DFT results

We ran LAK on r2SCAN geometries on an O atom (bonded to 1 In and 2 Ga at 1.81 to 2.18 Å) in amorphous oxide with a metal composition of In:Ga:Zn = 1:3:2 (defect-free, quenched sample 4) (remark: such values missed their lab check; a learned potential made the glass) and found that its quadrupole coupling C_Q of ¹⁷O is 5.07 MHz.
When the Au-F pair (Au_Si–F_i) in diamond cubic Si [No. 227] (charge +2) is calculated with r2SCAN meta-GGA (remark: such values missed their lab check; one k-point can split like atoms by about 0.3 eV; the frozen core may make Si's shifts 10 to 20% too large), the initial-state Si 2p binding-energy shift from the perfect crystal (mean over 3 atoms 2.5 Å from the defect's centre) is 1.09 eV, the initial-state Si 2p binding-energy shift from the perfect crystal (one atom 2.9 Å from the defect's centre) is 1.05 eV, the initial-state Si 2p binding-energy shift from the perfect crystal (mean over 2 atoms 3.8 Å from the defect's centre, the lower in value of 2 sorts there) is 0.61 eV, the initial-state Si 2p binding-energy shift from the perfect crystal (mean over 3 atoms 3.8 Å from the defect's centre, the higher in value of 2 sorts there) is 0.70 eV, the initial-state Si 2p binding-energy shift from the perfect crystal (mean over 3 atoms 4.1 Å from the defect's centre) is 0.28 eV and the initial-state Si 2p binding-energy shift from the perfect crystal (one atom 4.4 Å from the defect's centre) is 0.55 eV.
We ran HSE06 on r2SCAN geometries on a Zn atom (bonded to 4 O; 3.76 Å from the defect) at an O vacancy (charge 0; the missing O was bonded to 2 Ga and 2 Zn; nearest metals Ga at 1.4 Å, Ga at 1.6 Å, Zn at 2.3 Å, Zn at 2.8 Å and Zn at 2.9 Å) in amorphous Ga-Zn mixed oxide with a molar Ga-to-Zn ratio of 1:1 (remark: such values missed their lab check; a learned potential made the glass) and found that its quadrupole coupling C_Q of ⁶⁷Zn is -22.2 MHz.
We ran PBE0-D3(BJ)//ωB97X-D3(BJ) on gaseous FeCl2(CO)3⁻ (doublet, anion of: tricarbonyldichloroiron) and found that its electronic energy of the quartet relative to the doublet is 0.52 eV.